{"formula": "W(110) (clean surface)", "case": "surface W atom (bonded to 10 W, and to C of the adsorbate; level with the adsorbate-free surface's top heavy atom; one of 2 alike) beside reacted Mo(CO)6 (split into C5MoO5 (on W) and CO (on W)), surface concentration Γ = 0.88 nm⁻²", "xc": "PBEsol ΔSCF on r²SCAN+rVV10 geometries", "remark": "its lab check passed, but had no case like this; other products may be lower", "core-level W 4f7/2 binding energy (from the Fermi level, calibrated to one measured line) [eV]": 31.17, "core-level W 4f7/2 binding-energy shift (relative to the substrate's own line) [eV]": -0.23}